Simulation summary

## amorphous SiO2 with 4.1 OH per nm², HfCl4 adsorbed on a full inhibitor layer of trimethoxy(phenyl)silane (bound by SiPh(OMe)3 + H* → SiC8H11O2* + CH4O; 2.1 per nm²), less one molecule per cell,, 1.45 nm² cell, gas at 10 Pa
transition-state theory on HSE06-D3(BJ)//r2SCAN+rVV10 results
remark: not checked against measurements; one patch of a glass that a learned potential made; the reference layer relaxed to a lower form; the slab has a lower form; with estimated vibrations
lg θ_eq for molecular adsorption at 250 °C, with no reactions considered: -0.1

## bare tetragonal W2N(001), of the β-Mo2N type, MoO2Cl2 adsorbed, A = 1.46 nm², P = 10 Pa
transition-state theory on rev-vdW-DF2//r2SCAN+rVV10 results
remark: not checked against measurements; its electronic state is in doubt; the slab has a lower form
lg θ_eq for molecular adsorption at 250 °C, with no reactions considered: 0.0

## clean Ru(0001), HfCl4 adsorbed on a full inhibitor layer of pentanenitrile (bound by BuCN → C5H8N* + ½ H2; 2.5 per nm²), less one molecule per cell,, A = 1.57 nm², P = 10 Pa
transition-state theory on r2SCAN+rVV10 results
remark: not checked against measurements; with estimated vibrations
lg θ_eq for molecular adsorption at 250 °C, with no reactions considered: 0.0

## clean W(110), tetraisopropoxohafnium adsorbed, A = 1.48 nm², P = 10 Pa
transition-state theory on rev-vdW-DF2//r2SCAN+rVV10 results
remark: this method missed its lab check on desorption
lg θ_eq for molecular adsorption at 250 °C, with no reactions considered: 0.0

## a-Si₃N₄ surface bearing 4.3 NH₂ groups and 4.3 NH groups per nm², HfCl4 adsorbed on a full inhibitor layer of pivalic acid (bound by tBuCOOH + NH2* → C5H9O2* + NH3; 3.4 per nm²), A = 1.16 nm², P = 10 Pa
transition-state theory on ωB97M-V//r2SCAN+rVV10 results
remark: not checked against measurements; one patch of a glass that a learned potential made; the slab has a lower form; with estimated vibrations
lg θ_eq for molecular adsorption at 250 °C, with no reactions considered: -9.2

## clean Cu(111), butyl(dimethylamino)dimethylsilane adsorbed, A = 1.48 nm², P = 10 Pa
transition-state theory on rev-vdW-DF2//r2SCAN+rVV10 results
remark: this method missed its lab check on desorption
lg θ_eq for molecular adsorption at 250 °C, with no reactions considered: -6.4

## hydroxyl-covered wurtzite ZnO(0001) (bridging OH coverage 5.6 nm⁻²), butanethiol adsorbed, A = 1.08 nm², P = 10 Pa
transition-state theory on ωB97M-V//r2SCAN+rVV10 results
remark: not checked against measurements; includes a rearrangement of the surface; the polar slab has an unscreened field
lg θ_eq for molecular adsorption at 250 °C, with no reactions considered: -5.6

## clean Mo(110), bis(cyclopentadienyl)dihydridomolybdenum adsorbed on a full inhibitor layer of acetic acid (bound by AcOH → C2H3O* + O* + ½ H2; 3.9 per nm²), less one molecule per cell,, A = 1.54 nm², P = 10 Pa
transition-state theory on rev-vdW-DF2//r2SCAN+rVV10 results
remark: not checked against measurements; with estimated vibrations
lg θ_eq for molecular adsorption at 250 °C, with no reactions considered: -3.2